Calculated properties

Task: estimate the r2SCAN+U+rVV10 result for HgCrCl₂ (mercury chromium chloride) (space group C2/m).
Answer: electron mass within layers 12 m_e, electron density of states mass 11 m_e, effective density of conduction states at 300 K 9.7e+20 per cm³, distance to the next conduction band of its spin 0.00 eV, hole mass 1.0 m_e and hole mass within layers 0.71 m_e